formula & symmetry & case & method & remark & result \\
\hline
aqueous-phase Si–N bond cleavage by H2O, aided by F⁻, in the SiN_x model cluster SiF$_3$-NHSiH$_3$ & - & 3 further explicit waters, etchant at 1 mol/L, an alternative to the lowest path found, associative path & DLPNO-CCSD(T)/CBS//B3LYP-D4 plus ωB97M-V/SMD solvation & this method missed its lab check; ωB97M-V's Si-N barriers are far below those from measured etch rates & Gibbs energy barrier at 25 °C (largest rise from the reactants or any minimum reached first) 30.9 kJ/mol \\
baddeleyite-type hafnium(IV) oxide & - & hafnium–oxygen divacancy ($\mathrm{V_{Hf}}$–$\mathrm{V_{O}}$), charge -3, spin 1/2, on the O site with 3 Hf at a mean 2.08 Å, about C1 symmetry, nucleus: O with 4 Hf at 2.15 to 2.23 Å, 2.23 Å from the atom with the most spin & DD-PBE0 on HSE06 geometries & the sign means little, as η is near 1 & quadrupole coupling eQVzz/h of ¹⁷O -0.63 MHz \\
reaction ScCl* → Sc* + Cl* on Al/Sc-terminated Al3Sc(111) precovered with 13.8 Al per nm² & - & 1.16 nm² cell & RPBE//rev-vdW-DF2 & this method puts whole depositions too far uphill & reaction energy (each species adsorbed separately) 1.53 eV \\
Pca2₁ HfO$_2$ with 6.25% Si on the cation sites & - & (111) film at +1% biaxial strain, one quasi-random Hf30Si2O64 cell, uniform polarization reversal through the tetragonal structure & HSE06 on r2SCAN+rVV10 geometries & the tetragonal structure is distorted & computed band gap (at the transition state) 6.06 eV \\
the reaction SiH3OH* → SiH2OH* + H* on Mo(321) & - & - & optB88-vdW//rev-vdW-DF2 & the same calculation in rev-vdW-DF2 missed its lab check; it probably has a faster way to split & activation barrier from the adsorbed reactant 0.18 eV; energy of the transition state relative to the gas-phase reactant -2.07 eV \\
ionization of [Al(C$_2$HO$_4$)(H$_2$O)$_4$]²⁺ in water to H⁺ and the conjugate base [Al(C$_2$O$_4$)(H$_2$O)$_4$]⁺ & - & ligand, in any protonation state: oxalate & PBE0-D3(BJ)/SMD//B3LYP-D4 with no outer waters and a literature proton hydration energy & the same calculation in ωB97M-V/SMD missed its lab check; the method's mean absolute error on like measurements is 4.1 log units & pKa at 25 °C -6.7 \\
uncovered Mo(110) vs. NH$_2$/NH-terminated amorphous Si$_3$N$_4$ (4.3 and 4.3 per nm² respectively) & - & initial uptake of MoCl5 after the inhibitor pyridine (100 Pa; a full layer wherever it stays), precursor at 10 Pa & transition-state theory on rev-vdW-DF2//r2SCAN+rVV10 (no better than guessing on published processes) & this method missed its lab check on sticking probabilities; first steps on ideal surfaces, not a film's selectivity; one patch of a glass that a learned potential made; the slab has a lower form; this approach missed its lab check on selectivity; uptake on Mo(110) may be too high; uptake on Si3N4 may be too high & log10 of the uptake rate on Mo(110) over that on Si3N4 (250 °C) 0.0 \\
oxygen vacancy (V_O) close to the interface between amorphous ZrO$_2$ and amorphous Al$_2$O$_3$ & - & 5.6 Å into the amorphous ZrO2 from interface 2, at a site bonded to 3 Zr, Fermi level at the VBM of amorphous ZrO2, against O2 molecules & HSE & one site in one model; a nearby site is lower; a lower state of another sort isn't counted; not checked against measurements & formation energy (charge +1) 2.30 eV \\
Al vacancy on Al-terminated fluorite PtAl2(111) & - & ideal cut, lowest-energy termination & GGA-PBEsol & the same calculation in r2SCAN missed its lab check on pure metals' adatoms & migration barrier 0.94 eV; activation energy of diffusion, formation plus migration (stoichiometric crystal at 300 °C) 2.12 eV \\
gaseous GeCl4 & - & name: germanium tetrachloride & ωB97X-D3(BJ) & - & Ge-Cl distance (center to ligand) 2.108 Å; smallest Cl-Ge-Cl angle 109 degrees; largest Cl-Ge-Cl angle 110 degrees \\
one Cr atom on a perfect, vacancy-free 1T-ZrS$_2$ ML sheet (freestanding) & - & - & rev-vdW-DF2 on r2SCAN+rVV10 geometries & the same calculation in r2SCAN+rVV10 missed its lab check; may not be converged & energy relative to the free atom (at the transition state for passing through) -0.38 eV \\
fluorite-type Sn$_2$Pt & Fm$\bar{3}$m & r2SCAN structure & LAK + Boltzmann transport with a constant relaxation time & the same calculation in r2SCAN missed its lab check on Hall coefficients for a constant mean free path; the mean Hall coefficient's sign depends on the scattering that is assumed & ordinary weak-field Hall coefficient at 295 K (negative if electron-like) 0.875 ×10⁻¹⁰ m³/C \\
CH$_2$CO on Ir(111) & - & - & detailed balance with unit sticking on r2SCAN+rVV10//rev-vdW-DF2 & the same calculation in rev-vdW-DF2 missed its lab check on binding energies & log10 of the desorption rate constant in s⁻¹ (200 °C) -4.2; log10 of the desorption rate constant in s⁻¹ (300 °C) -0.3; log10 of the desorption rate constant in s⁻¹ (400 °C) 2.4 \\
the gas-phase ion-pair formation e⁻ + ZnBrI → ZnBr⁺ + I⁻ + e⁻ & - & - & r2SCAN-D4//ωB97X-D3(BJ) & not checked against measurements & thermochemical threshold energy at 0 K 9.09 eV \\
zinc-blende InP & F-43m & K on In's site & r2SCAN+rVV10 & - & unpaired electrons (charge 0) 0.0; unpaired electrons (charge -1) 1; unpaired electrons (charge -2) 0.0 \\
In-Ga-Zn oxide (amorphous, 4:1:1 metal atomic ratio) & - & O atom (bonded to 2 In, 1 Ga and 1 Zn; 2.80 Å from the defect) at an O vacancy holding one H (charge +1; as H on metal; the missing O was bonded to 2 In and 2 Ga; nearest metals Ga at 1.8 Å, Ga at 2.0 Å, In at 2.3 Å, In at 2.4 Å and Ga at 3.4 Å) & r²SCAN & such values missed their lab check; a learned potential made the glass & quadrupole coupling C_Q of ¹⁷O -1.88 MHz; field-gradient asymmetry η 0.34 \\